[PBEsol on HSE06 geometries] baddeleyite (ZrO₂), Ca–Ta defect pair (Ca(Zr)–Ta(Zr)), charge -2, spin 1/2, about C1 symmetry: summed spin population Σρ(Ca) = 0.00 electrons, summed spin population Σρ(O) = 0.28 electrons, summed spin population Σρ(Ta) = 0.46 electrons, summed spin population Σρ(Zr) = 0.26 electrons
[r²SCAN on HSE06 geometries] beta-Ga₂O₃ (#12), Ca–Cl defect pair (Ca(Ga)–Cl(O)), charge +1, spin 1/2, on the O site with 3 Ga at a mean 1.91 Å and the Ga site with 6 O at a mean 2.00 Å, about C1 symmetry: summed spin population Σρ(Ca) = 0.00 electrons, summed spin population Σρ(Cl) = 0.00 electrons, summed spin population Σρ(Ga) = -0.02 electrons, summed spin population Σρ(O) = 1.02 electrons
[r²SCAN on HSE06 geometries] cubic Y2O3 (Ia-3), Ca on Y's site next to Ge on Y's site, charge +1, spin 1/2, on the Y site with 6 O at a mean 2.28 Å and the Y site with 6 O at a mean 2.28 Å, about C1 symmetry: summed spin population Σρ(Ca) = 0.00 electrons, summed spin population Σρ(Ge) = 0.00 electrons, summed spin population Σρ(O) = 1.03 electrons, summed spin population Σρ(Y) = -0.02 electrons